{"formula": "K5CuSb2", "sg": "R-3m", "case": "+2.4% biaxial strain in the (0001) plane, other dimensions held", "xc": "DFT-PBEsol", "lowest zone-center optical phonon frequency (negative if imaginary) [cm⁻¹]": 33.17}
{"formula": "Al3PAsSb", "sg": "P3m1", "case": "on the lattice of Ga3PAsSb", "xc": "DFT (LDA)", "lowest zone-center optical phonon frequency (negative if imaginary) [cm⁻¹]": 55.14}
{"formula": "SrTiO2Se", "sg": "Pmm2", "xc": "DFT (LDA)", "lowest zone-center optical phonon frequency (negative if imaginary) [cm⁻¹]": -127.4}
{"formula": "cubic ScN", "case": "-1% biaxial strain in the (001) plane", "xc": "DFT-PBE", "lowest zone-center optical phonon frequency (negative if imaginary) [cm⁻¹]": 264.8}
{"formula": "BaCa3O4", "sg": "C2/m", "xc": "DFT-PBEsol", "lowest zone-center optical phonon frequency (negative if imaginary) [cm⁻¹]": 95.30}
{"formula": "GaS", "sg": "R-3m", "case": "+2.4% biaxial strain in the (0001) plane", "xc": "SevenNet-0+D3(BJ) (machine-learned potential)", "lowest zone-center optical phonon frequency (negative if imaginary) [cm⁻¹]": 46.61}
{"formula": "CdSiO3", "sg": "R32", "case": "on the lattice of ZnSiO3", "xc": "DFT-PBEsol", "lowest zone-center optical phonon frequency (negative if imaginary) [cm⁻¹]": -66.05, "average high-frequency dielectric constant": 3.962, "long-wavelength refractive index n∞ averaged over polarisation directions": 1.990, "birefringence (ne − no)": -0.064, "measured": "unstrained CdSiO3 (orthorhombic): refractive index 1.739 (at 589 nm, single value)"}
{"formula": "KLaHf2O6", "sg": "P4/mmm", "case": "at 1.5 GPa", "xc": "DFT-PBEsol", "lowest zone-center optical phonon frequency (negative if imaginary) [cm⁻¹]": -53.57}
{"formula": "Ga3AlN4", "sg": "P3m1", "case": "+2% uniaxial strain along [0001]", "xc": "DFT-PBE", "lowest zone-center optical phonon frequency (negative if imaginary) [cm⁻¹]": 107.2, "average high-frequency dielectric constant": 5.630, "long-wavelength refractive index n∞ averaged over polarisation directions": 2.373}
{"formula": "BiSeS", "sg": "C2/m", "xc": "PET-OMat-S+D3(BJ) (machine-learned potential)", "lowest zone-center optical phonon frequency (negative if imaginary) [cm⁻¹]": 12.12}
{"formula": "HfSiO4", "sg": "Cmmm", "xc": "DFT-PBE", "lowest zone-center optical phonon frequency (negative if imaginary) [cm⁻¹]": 152.1, "average high-frequency dielectric constant": 4.292, "long-wavelength refractive index n∞ averaged over polarisation directions": 2.072, "measured": "HfSiO4 (phase not stated): electronic permittivity 3.8"}
{"formula": "TaWRu", "sg": "Amm2", "xc": "MACE-MPA-0 (machine-learned potential)", "lowest zone-center optical phonon frequency (negative if imaginary) [cm⁻¹]": 57.57}
{"formula": "Nb2C", "sg": "P-3m1", "case": "+1.6% biaxial strain in the (0001) plane", "xc": "DFT-PBEsol", "lowest zone-center optical phonon frequency (negative if imaginary) [cm⁻¹]": 152.1}
{"formula": "VMoC2", "sg": "P4/mmm", "xc": "DFT-PBE", "lowest zone-center optical phonon frequency (negative if imaginary) [cm⁻¹]": 188.3}
{"formula": "MnZn3", "sg": "Pm-3m", "xc": "DFT-r2SCAN", "remark": "not the ground state; doubtful", "lowest zone-center optical phonon frequency (negative if imaginary) [cm⁻¹]": 144.7}
{"formula": "TlInAsBr", "sg": "Fmmm", "xc": "DFT (LDA)", "lowest zone-center optical phonon frequency (negative if imaginary) [cm⁻¹]": 26.48}
{"formula": "LiBiPb2O6", "sg": "R3", "xc": "MACE-MPA-0 (machine-learned potential)", "lowest zone-center optical phonon frequency (negative if imaginary) [cm⁻¹]": 93.15}
{"formula": "InPS4", "sg": "I-4", "case": "-0.75% biaxial strain in the (100) plane", "xc": "DFT-r2SCAN", "lowest zone-center optical phonon frequency (negative if imaginary) [cm⁻¹]": 84.01, "average high-frequency dielectric constant": 5.164, "long-wavelength refractive index n∞ averaged over polarisation directions": 2.272, "measured": "unstrained InPS4 (I-4): refractive index 2.3495 (at 643.8 nm, in the basal plane)"}
{"formula": "WS2", "case": "sheet, +3.2% uniaxial strain in its plane, at right angles to a shortest lattice vector, other dimensions held", "xc": "GFN1-xTB (tight binding)", "lowest zone-center optical phonon frequency (negative if imaginary) [cm⁻¹]": 297.4}
{"formula": "CaSO4", "sg": "F-43m", "case": "+0.5% uniaxial strain along [001]", "xc": "DFT-PBE", "remark": "doubtful: differences from other cells or methods may come from unequal k-meshes, smearings or other settings", "lowest zone-center optical phonon frequency (negative if imaginary) [cm⁻¹]": 20.42}
{"formula": "cubic SrZrO3", "xc": "DFT-PBE", "lowest zone-center optical phonon frequency (negative if imaginary) [cm⁻¹]": -74.21, "average high-frequency dielectric constant": 4.561, "long-wavelength refractive index n∞ averaged over polarisation directions": 2.136, "birefringence (ne − no)": 0.000}
{"formula": "HfZrGa6", "sg": "I4mm", "xc": "PET-OMat-S (machine-learned potential)", "lowest zone-center optical phonon frequency (negative if imaginary) [cm⁻¹]": 66.44}
{"formula": "AlBN2", "sg": "R3m", "xc": "PET-MAD-S 1.6 (machine-learned potential)", "lowest zone-center optical phonon frequency (negative if imaginary) [cm⁻¹]": 320.3}
{"formula": "CsSbF6", "sg": "R-3", "xc": "DFT-PBE", "lowest zone-center optical phonon frequency (negative if imaginary) [cm⁻¹]": 55.29}